Calculated properties

- RuCu3 (space group No. 187), at the lattice parameters of NiCu3: WC density of states within about 0.2 eV of the Fermi energy 0.702 states/eV per atom, average electron speed at the Fermi level 4.853 10⁵ m/s
- Al2AsP (space group No. 160): r2SCAN meta-GGA calculated bandgap 1.70 eV
- InGaAl2N4 (space group No. 6), (010) in-plane biaxial strain of +2.4%, no out-of-plane cell relaxation: DFT (PBEsol) directionally averaged hole effective mass (harmonic mean) 0.470 m0, E_strained − E_unstrained 17.28 meV/atom, average in-plane normal stress (+ tensile, − compressive) 9.451 GPa
- Mg2GeSiN4 (space group No. 7), +1% axial strain in the [100] direction: rSCAN directionally averaged hole effective mass (harmonic mean) 1.587 m0